At the MS-B86bl level, the (100) facet of orthorhombic V2Pd3 (space group Cmcm, #63) (13.5 Å thick layer) shows a density of states within about 0.2 eV of the Fermi level of 0.864 states/eV per atom, a spin polarisation near the Fermi level of 25.68 % and a largest spin moment on one atom of 1.670 μB.

At the PET-MAD-S 1.6 (machine-learned potential) level, monoclinic In6NSb3As2 (space group Cm, #8) shows a shear modulus (Hill average) of 22.30 GPa, a Young's modulus (Hill average) of 58.68 GPa, a highest zone-centre vibration of the computed cell of 467.9 cm⁻¹, a Poisson's ratio (Hill average) of 0.316, a longitudinal speed of sound in a polycrystal of 3.755 km/s and a transverse speed of sound in a polycrystal of 1.949 km/s.

At the SevenNet-l3i5 (machine-learned potential) level, Mg2Pd5Ag2Au3 (space group C2/m) shows a shear modulus (Hill average) of 35.61 GPa, a Young's modulus (Hill average) of 97.04 GPa, a highest zone-centre vibration of the computed cell of 232.3 cm⁻¹, an energy of mixing from Mg2Pd5Au5 and Mg2Pd5Ag5 in the C2/m structure of -25.94 meV/atom, a Poisson's ratio (Hill average) of 0.363 and a longitudinal speed of sound in a polycrystal of 3.791 km/s.

At the r2SCAN level, orthorhombic Mg5In (space group Cmmm, #65) shows a density of states within about 0.4 eV of the Fermi level of 0.408 states/eV per atom.

According to PBEsol, the (100) facet of tetragonal SrZn2Al2 (space group I4/mmm, #139) (8.4 Å thick layer) has a work function of 3.71 eV.

According to r2SCAN, tetragonal ordered In0.2Al0.8N (space group I-4, #82) has a mean electron effective mass of 0.28 electron masses.

At the HSE06 level, Ca on the La site in tetragonal MgLaPd2Ga (space group I-4m2, #119) (1 in every 5 substituted) shows a substitution energy of 0.50 eV.

According to HSE06, the (101) facet of tetragonal Sc2ZrCo3 (space group P4/mmm, #123) (11.8 Å thick layer) has a work function of 3.49 eV.

At the PBEsol level, CuBS2 (space group I-42d) shows a bulk modulus of 128 GPa.

According to HSE06, GeSi4C4Sn (space group Cm) has a density of states within about 0.4 eV of the Fermi level of 0.080 states/eV per atom.

According to r2SCAN, Ni on the Zn site (site 1 of 2) in monoclinic zinc diarsenide (1 in every 8 substituted) has a substitution energy of 0.82 eV.

At the PBEsol level, the (0001) facet of hexagonal Ru3Co (space group P63/mmc, #194) (6.2 Å thick layer) shows a surface energy of 2.89 J/m².

According to PBEsol, tetragonal Sc5Sb4Te (space group I4/m, #87) has a density of states within about 0.2 eV of the Fermi level of 0.278 states/eV per atom.

According to r2SCAN+SOC, the (100) facet of tetragonal YTe2 (space group P4/nmm, #129) (6.6 Å thick layer) has a work function of 4.90 eV.

According to r2SCAN, a neutral Pd vacancy (site 4 of 4) in tetragonal Ta2Pd9Ga (space group P4/mmm, #123) (24-atom host supercell) has a mean outward shift of the defect site's first shell of neighbours of -0.051 Å and a largest shift of a host atom of 0.135 Å.

At the LDA level, P on the C site in tetragonal TiSiC2 (space group P-4m2, #115) (x_P = 6.25%) (remark: doubtful) shows a net spin moment of the cell of 0.005 μB and a largest spin moment on one atom of 0.001 μB.

According to r2SCAN+rVV10, neutral Cr on the Nb site (site 3 of 3) in orthorhombic Nb5Cr (space group Cmmm, #65) (24-atom simulation cell, Cr-rich chemical potentials) (remark: doubtful: it includes the strain energy of another functional's geometry) has a formation energy of 0.79 eV.

According to LDA, the (11-20) facet of rhombohedral B4PAsSb2 (space group R3m, #160) (8.7 Å thick layer) (remark: doubtful: it includes the strain energy of another functional's geometry) has a surface energy of 1.48 J/m².

According to RS-DDH, triclinic cadmium pyroborate (space group P-1, #2) has a calculated widest gap near the Fermi level of 5.604 eV and a calculated gap between filled and empty levels of 5.604 eV.

According to PET-OMat-S (machine-learned potential), Cd2Zn3HgS5Te (space group P1) has a formation energy of -0.59 eV per atom.

According to r2SCAN, the (110) facet of orthorhombic NbW2Mo4 (space group Fmmm, #69) (6.4 Å thick layer) has a work function of 4.08 eV.

According to PET-MAD-S 1.6 (machine-learned potential), trigonal Y2ZnGa3 (space group P3m1, #156) has an elastic constant C44 of 65.37 GPa, a Poisson's ratio (Hill average) of 0.229, a longitudinal speed of sound in a polycrystal of 4.620 km/s, a transverse speed of sound in a polycrystal of 2.740 km/s and an elastic Debye temperature of 331.8 K.

At the r2SCAN level, a neutral Sn vacancy (site 5 of 7) in monoclinic ordered Sn0.4375Si0.5625 (space group Cm, #8) (48-atom host supercell) (remark: doubtful: the moment doesn't fit the electron count, so bands are partly filled on this k-mesh) shows a calculated gap between filled and empty levels of 0.000 eV.

According to TM, a neutral O vacancy (site 5 of 5) in Sc2HfSiO7 (space group Cm) (44-atom cell, from the pure elements) (remark: doubtful: it includes the strain energy of another functional's geometry) has a formation energy of 6.42 eV.